Simulation summary

When a full inhibitor layer of 1,2,4-triazole (bound by triazole + OH* → C2H2N3* + H2O) on methylated amorphous SiO2 (a model of SiOCH), with 2.8 Si-CH3 and 1.4 OH per nm² (1.45 nm² cell, 0.7 molecules per nm²) is calculated with r2SCAN+rVV10 (remark: another form might fill its gaps; one patch of a glass that a learned potential made; the slab may have a lower form; this layer may not form), the average N-Si bond length to the surface is 1.75 Å, the Bader charge of the largest adsorbed moiety of a molecule, averaged over the molecules is -0.82 e and the Δμ per cell vs. the uninhibited surface (positive for positive end outward) is -0.19 e Å.